Computed values

Crystal & Symmetry & Theory & Result \\
\hline
YSc2In3Se6 & C2/m & DFT-LDA & volume per atom 24.4 Å³/atom \\
HfZrAg & I4mm & DFT-LDA & N(E) within ~0.2 eV of E_F 0.544 states/eV per atom; avg. Fermi velocity v_F 4.468 10⁵ m/s \\